Simulation summary

Al(CH3CH(CH2)CH3)2(acac) adsorbed on Al-terminated NiAl(100), acac: acetylacetonate by detailed balance with unit sticking on r²SCAN+rVV10//rev-vdW-DF2 (remark: the same calculation in rev-vdW-DF2 missed its lab check on binding energies) => log10 of the desorption rate constant in s⁻¹ (200 °C) -19.1, log10 of the desorption rate constant in s⁻¹ (300 °C) -12.0, log10 of the desorption rate constant in s⁻¹ (400 °C) -7.1